With DFT-PBEsol, we obtain for TaW₃Mo₄ (Pmm2) a bulk modulus B0 of 283 GPa.

Calculations on NaLaIn₂Cl₆ (R3) with DFT-PBEsol yield a volume of 30.8 A^3/atom.

Calculations on Mn₅Rh (P-62m) with DFT-r2SCAN yield a crystallographic density Dx of 9.524 g/cm3, an average nearest-neighbour interatomic distance of 2.460 Å, a length of lattice vector a of 4.369 Å, a unit cell dimension c of 3.983 Å and a ⟨d⟩ from the Rh site to its 12 NNs of 2.510 Å.

Calculations on CoCu₄Sn (F-43m) with HSEsol (remark: not the ground state) yield a volume of 13.4 A^3/atom.

Calculations on CoNiB₂ (Pmn2₁) with vdW-DF3-opt1 yield a mean density of states in a window of roughly ±0.2 eV centred on EF of 0.449 states/eV per atom.

Calculations on KRbAuBr₃Cl (Pm) with DFT-HSE06 yield a longitudinal acoustic velocity (polycrystalline average) of 2.155 km/s, a polycrystalline transverse sound velocity of 1.209 km/s and a θD^el of 121.3 K.

Calculations on Pd3S2 (R32) with DFT-PBEsol yield a volume of 16.6 A^3/atom.

Calculations on ZrGeSb (P4/nmm) (+2% uniaxial strain along [001], other dimensions held) with DFT-HSE06 yield a lowest ω_opt(Γ) (< 0 if imaginary) of 97.02 cm⁻¹.

Calculations on HfZr₃N (Pm-3m) with DFT-PBEsol yield a volume of 18.2 A^3/atom.

With DFT (LDA), we obtain for CuInSiS₄ (I-4) (on the lattice of CuInSiSe4) a calculated bandgap energy of 1.05 eV.

With DFT (LDA), we obtain for Li₂MgZnN₂ (R3m) a volume of 9.6 A^3/atom.

With DFT-r2SCAN, we obtain for Mn₂CoGe (F-43m) (+3% shear strain between [110] and [001]) (remark: doubtful: the run may have ended in a false, metastable or unconverged electronic or spin state; without LO-TO splitting) a highest Γ-point phonon frequency of 280 cm⁻¹.

With DFT-PBEsol, we obtain for La₂Rh₃Au (R-3m) (on the lattice of La2Rh3Ni) a mean density of states in a window of roughly ±0.2 eV centred on EF of 0.609 states/eV per atom, an orientationally averaged unscreened plasma frequency of 4.013 eV, a ħω_p,ab of 3.993 eV, a Drude plasma frequency for light polarized along c of 4.053 eV, an orientation-averaged ρλ product of 13.14 10⁻¹⁶ Ω m² and an in-plane ρλ product of 13.08 10⁻¹⁶ Ω m².

Calculations on LaAu₂ZnSi (I-4m2) (on the lattice of LaAu2ZnAl) with DFT-PBEsol yield a calculated bandgap energy of 0.00 eV.

With DFT-r2SCAN, we obtain for RbScCdF₆ (P312) a formation energy per atom of -3.39 eV per atom.

With DFT-PBEsol, we obtain for WSiGe (P3₂12) (on the lattice of TaSiGe) a lowest ω_opt(Γ) (< 0 if imaginary) of 106.1 cm⁻¹.

With EAM (force field), we obtain for Pt4AgTiCu4 (Pmmm) (at 10 GPa) a volume of 13.1 A^3/atom.

With DFT-HSE06, we obtain for AgCu2PS4 (Pmn21) (+0.8% uniaxial strain along [010]) a calculated smallest valence-to-conduction band gap at the same k-point of 2.585 eV.

With vdW-DF-cx, we obtain for Mn₃Si (Fm-3m) (-3.6% uniaxial strain along [001], other dimensions held) a mean density of states in a window of roughly ±0.2 eV centred on EF of 1.145 states/eV per atom, a mean Fermi speed of 1.760 10⁵ m/s, a spin polarization around the Fermi energy of 51.27 % and a highest spin magnetic moment among all atomic sites of 1.863 Bohr magnetons. Experimentally, unstrained Mn3Si (Heusler type, Fm-3m) has an ordered moment of 0.2 μB (for Mn, Mn II site, approximate).

Calculations on Ag2HgPbTe4 (I-42m) with DFT-PBEsol yield a volume of 33.7 A^3/atom.

Calculations on Al4PAs2Sb (P-42m) with r2SCAN+rVV10 (remark: doubtful: it includes the strain energy of another functional's geometry) yield a formation energy per atom of -0.50 eV per atom.

Calculations on SrCaNBr (P63mc) with DFT (LDA) (remark: doubtful: it includes the strain energy of another functional's geometry) yield a formation energy per atom of -1.67 eV per atom.

With DFT-r2SCAN, we obtain for CuTiF₆ (Fm-3m) a crystallographic density Dx of 3.260 g/cm3, an average nearest-neighbour interatomic distance of 1.884 Å, a length of lattice vector a of 7.715 Å and a ⟨d⟩ from the Cu site to its 6 NNs of 1.988 Å.

Calculations on Sr₂ZnAsBi (P2₁/m) (on the lattice of Sr2ZnPBi) with M06-SX yield a calculated smallest valence-to-conduction band gap at the same k-point of 0.739 eV.